Simulation summary

formula, space group, system, expt., method, remark, result
Zr₂InCSb, R3m, -, -, DFT (r2SCAN), -, mean surface energy of the equilibrium shape 0.74 J/m²; share of the equilibrium shape on its main form of face 53 %; flatness of the equilibrium shape 2.37; elongation of the equilibrium shape 1; formation energy of a 5 nm particle -0.520 eV per atom
TiCr2, I4/mmm, -, -, DFT (r2SCAN), -, magnetic moment 0.00 μB per atom
T-YTaO4, I41/a, -, -, DFT (r2SCAN), -, magnetic moment 0.00 μB per atom
KNaSr₃Ir₈Si₈, P4/nmm, -, -, r2SCAN+rVV10, -, formation energy -0.81 eV per atom
NbMoN₃, Cmcm, -, -, DFT-PBEsol, -, shear modulus 133 GPa; Young's modulus 347 GPa
Ti2GaC MAX phase, P63/mmc, -, -, DFT (r2SCAN), -, formation energy -0.85 eV per atom
Ni2Ge, P21/m, -, Ni2Ge (Pnma): formation enthalpy -111 kJ/mol, DFT (r2SCAN), -, formation energy -0.24 eV per atom
BiSeCl, Pnma, Pb substitutional on Bi (PbBi), -, "the study of a defect (r2SCAN+rVV10, against HSE06's band edges)", -, "defect's formation energy in mid-gap, under the growth that favours it 0.67 eV"
Li2PbGeS4, I-42m, -, -, HSE06 with spin-orbit coupling, -, excess of the least direct gap over the band gap by HSE06 with spin-orbit coupling 0.06 eV; narrowing of HSE06's band gap by spin-orbit coupling 0.91 eV
NiRe₂O₈, P-3m1, -, -, r2SCAN+U+rVV10, the magnetic order is undecided, magnetic moment 0.18 μB per atom
LiDyO₂, Pnma, -, -, r2SCAN+rVV10, -, density 6.81 g/cm³; energy above competing phases -11 meV/atom
LiAu3Ti2O6, C2/m, -, -, DFT (r2SCAN), -, magnetic moment 0.00 μB per atom
Tc2CoRu, Cmcm, -, -, DFT (r2SCAN), -, formation energy -0.01 eV per atom
TiPd₈Zn₇, P4/mmm, -, -, DFT (r2SCAN), -, density 9.98 g/cm³; cohesive energy 3.57 eV/atom; states at Fermi level 0.381 per eV per atom
LiCuZnGeS₄ (010), Pc, -, -, the study of adsorption in HSE06 (starting from r2SCAN's structures), -, adsorption energy of CO by HSE06 -0.49 eV
YNi₃, R3m, -, -, DFT (r2SCAN), -, formation energy -0.28 eV per atom
K3TaTe4, Pnma, -, -, r2SCAN+rVV10, -, shear modulus 6 GPa; Young's modulus 17 GPa
Ti₂SbN, Cmcm, -, -, DFT (r2SCAN), -, volume 16.6 Å³ per atom
Li2Ca(CO3)2·2H2O, P21/c, -, -, r2SCAN+rVV10, -, calculated excess of a free layer's least direct gap over its band gap 0.08 eV; depth of a free layer's highest filled level below the vacuum's 4.03 eV; step in the vacuum level across a free layer 0.00 eV; calculated excess of a free layer's band gap over the crystal's -2.14 eV; net moment of a free layer 0 μB per nm²
LaCuTeSe, P3m1, -, -, a fit to the RPA's screening (on r2SCAN's bands), -, inverse range of the screening 1.23 Å⁻¹
CuNiVO₄, Imma, -, -, r2SCAN+U, the magnetic order is undecided, magnetic moment 0.00 μB per atom
NaAg₂Te₂, P-3m1, neutral Na vacancy (VNa), -, DFT (r2SCAN), -, change of the net moment by a vacancy 0.00 μB
Mg₇Be₁₆N₁₅, C2/m, -, -, SCAN, -, formation energy -1.19 eV per atom
spinel CdSc₂Se₄, -, -, -, DFT (r2SCAN), -, calculated band gap 0.89 eV